| Compound | Space group | System | Theory | Remark | Result |
|---|---|---|---|---|---|
| beta-trisilicon tetranitride | - | nitrogen vacancy, in its lowest form at each charge | r²SCAN | the supercell may bias an open shell's anisotropy; not checked against measurements | slope of the defect formation energy versus biaxial strain in the (001) plane (tensile positive) for charge state 0 48 meV/%; strain derivative of the defect formation energy for uniaxial stress along [100] (tensile strain positive), charge state 0, minimum over defect orientations -44 meV/%; highest slope of formation energy vs. tensile strain among defect orientations, uniaxial stress along [100], charge 0 121 meV/% |
| monoclinic ZrO2 | P21/c | vacancy of O next to a vacancy of O, in its lowest form at each charge | DD-r2SCAN | the supercell may bias an open shell's anisotropy; not checked against measurements | dE_f/dε_∥ ((001) biaxial strain, tension positive, charge state +1, E_F = E_VBM) 43 meV/%; strain coefficient of the formation energy for uniaxial stress along [100], tension positive, charge state q = +1, E_F = VBM 42 meV/% |
| rutile germanium(IV) oxide | #136 | germanium vacancy, in its lowest form at each charge | HSE | the same atoms are lower as another defect; a doubtful state; the supercell may bias an open shell's anisotropy; not checked against measurements | slope of the defect formation energy versus biaxial strain in the (001) plane (tensile positive) for charge state 0 -313 meV/%; formation energy change per unit tensile strain under [100] uniaxial stress, defect charge 0 -86 meV/% |
| periclase (magnesium monoxide) | - | substitutional titanium impurity at the magnesium site, in its lowest form at each charge | DD-r2SCAN | the supercell may bias an open shell's anisotropy; not checked against measurements | slope of the defect formation energy versus biaxial strain in the (001) plane (tensile positive) for charge state 0 -66 meV/%; formation energy change per unit tensile strain under [110] uniaxial stress, defect charge 0 -31 meV/% |